Simulation summary

A H atom occupying an O lattice site in α-Ga₂O₃ in R3̄c, #167 (+1 charge state, 1 × 10²⁰ defects per cm³, excluding scattering by free carriers, isotropic average) was studied in r2SCAN + T-matrix and Boltzmann transport (remark: this method missed its lab check on dopants that give free carriers; the defect's scattering is probably a little low), where its κ_lat at room temperature with the defect modeled as a pure force-constant perturbation equals 15.2 W/mK.

Within r2SCAN + T-matrix and Boltzmann transport, Ag on C's site in 3C-SiC in F-43m (charge +3, no free-carrier scattering, 1e20 defects/cm³) (remark: this method missed its lab check on dopants that give free carriers; the defect's scattering is probably a little low) is found to have a phonon thermal conductivity at room temperature with mean free paths limited to 20 nm by boundary scattering of 29.0 W/mK, a phonon thermal conductivity at room temperature with mean free paths limited to 100 nm by boundary scattering of 64.3 W/mK and a phonon thermal conductivity at room temperature with mean free paths limited to 1000 nm by boundary scattering of 113 W/mK.

Within HSE06 (partly with r2SCAN force constants) + T-matrix and Boltzmann transport, interstitial Cr in zinc-blende BP in F-43m (neutral) (remark: the same calculation in r2SCAN missed its lab check; from a small supercell, whose images affect the defect strongly) is found to have a κL at room temperature with 1 × 10¹⁷ defects/cm³ of 533 W/mK, a lattice thermal conductivity at room temperature for a defect concentration of 1 × 10¹⁸ cm⁻³ of 513 W/mK, a phononic thermal conductivity at room temperature with 1 × 10¹⁹ defects per cubic centimetre of 395 W/mK, a kph (300 K, defect conc. 1e20 cm⁻³) of 186 W/mK and a phonon thermal conductivity at room temperature and a defect density of 1 × 10²¹ cm⁻³ of 65.8 W/mK.

Within HSE06 (partly with r2SCAN force constants) + T-matrix and Boltzmann transport, an Al atom occupying an In lattice site in wurtzite InN (uncharged defects at 1E20/cm3, mean over crystal directions) (remark: the same calculation in r2SCAN missed its lab check) is found to have a phonon thermal conductivity at room temperature with mean free paths limited to 20 nm by boundary scattering of 10.4 W/mK, a phonon thermal conductivity at room temperature with mean free paths limited to 100 nm by boundary scattering of 22.8 W/mK and a phonon thermal conductivity at room temperature with mean free paths limited to 1000 nm by boundary scattering of 44.6 W/mK.

Within PBEsol (partly with r2SCAN force constants) + T-matrix and Boltzmann transport, Ru on B's site in cubic BAs in F-43m (charge +1, no free-carrier scattering, 1e20 defects/cm³) (remark: the same calculation in r2SCAN missed its lab check on dopants that give free carriers; from a small supercell, whose images affect the defect strongly) is found to have a κ_lat at room temperature with the defects modeled as pure mass disorder of 169 W/mK and a κ_lat at room temperature with the defect modeled as a pure force-constant perturbation of 197 W/mK.

Within HSE06 (partly with r2SCAN force constants) + T-matrix and Boltzmann transport, interstitial Fe in rutile SnO₂ (defect conc. 1E20/cm3, q = +3, 5 unpaired e⁻, excl. free-carrier scattering) (remark: the same calculation in r2SCAN missed its lab check on dopants that give free carriers; the defect's scattering is probably a little low; leaves out scattering by the defect's spin or reorientation) is found to have a 300 K lattice thermal conductivity k⊥c of 22.2 W/mK and a κL ∥ c at room temperature of 35.8 W/mK.

A C atom occupying a P lattice site in 3C-GaP (charge -1, defect conc. 1E20 cm-3, w/o free-carrier scattering) was studied in PBEsol (partly with r2SCAN force constants) + T-matrix and Boltzmann transport (remark: the same calculation in r2SCAN missed its lab check on dopants that give free carriers), where its κ_lat at room temperature with the defects modeled as pure mass disorder equals 90.3 W/mK.

Interstitial O in wurtzite GaN in P6₃mc, #186 (uncharged defects at 1E20/cm3, mean over crystal directions) was studied in HSE06 (partly with r2SCAN force constants) + T-matrix and Boltzmann transport (remark: the same calculation in r2SCAN missed its lab check), where its κ_lat at room temperature with defect-induced IFC changes alone (defect mass set to zero) equals 101 W/mK.